DFT results

## N2(ads) on Ru(0001) at a preadsorbed hfac coverage of 1.3 nm⁻², 1.59 nm² cell, hfac: hexafluoroacetylacetonate
rev-vdW-DF2 results
shortest interfacial N–Ru bond, adsorbate N to surface Ru: 1.98 Å
adsorbate N–N bond length: 1.12 Å